## Rb₂MnI₄ in I4/mmm
DFT-r2SCAN results
magnetic moment per atom: 0.0 μB per atom

## SrRhP in P6₃/mmc
DFT-PBEsol results
remark: without LO-TO splitting
highest-frequency Γ mode without LO–TO splitting: 335 cm⁻¹

## CoNiCu in I4mm
OFR2 results
DOS within ~0.2 eV of EF: 0.823 states/eV per atom
⟨vF⟩: 3.431 10⁵ m/s
spin polarization ratio near the Fermi energy: -63.52 %
maximum local spin moment: 1.720 Bohr magnetons

## Be2PN3 in Cmc21
PET-MAD-S 1.6+D3(BJ) (machine-learned potential) results
lowest q = 0 optical phonon frequency ν_opt (minus sign if imaginary): 327.8 cm⁻¹
average lattice thermal conductivity at 300 K: 120.6 W/(m·K)
isotropic average of the lattice thermal conductivity tensor at 300 K in the absence of isotopic disorder: 120.8 W/(m·K)

## RbTaOI4 in C2
HSE06+D3(BJ) results
compression modulus: 19 GPa

## In₄BiSb₃ in P4̄3m, ε_[001] = +1.6%, uniaxial
optB88-vdW results
remark: without LO-TO splitting
highest-frequency Γ mode without LO–TO splitting: 157 cm⁻¹

## stannite Cu2CdGeSe4 in I-42m
GAM results
lowest q = 0 optical phonon frequency ν_opt (minus sign if imaginary): 51.28 cm⁻¹

## Ge₆S₂Te₃Se in Cm
DFT (LDA) results
remark: doubtful
mh* (harmonic average over directions): 0.211 m₀